{"compound": "gas-phase electron-impact dissociative ionization e + RuI4 → RuI3⁺ + I + 2e", "method": "ωB97M-V//ωB97X-D3(BJ)", "remark": "not checked against measurements; includes a large, rough spin-orbit shift; a ground state's spin is unsure", "thermochemical threshold energy at 0 K [eV]": 10.19}
{"compound": "dissociative ionization of gaseous YCl2(NCO) to YCl2⁺ + NCO + 2e⁻ by electron impact", "method": "ωB97M-V//ωB97X-D3(BJ)", "remark": "not checked against measurements", "thermochemical threshold energy at 0 K [eV]": 11.89}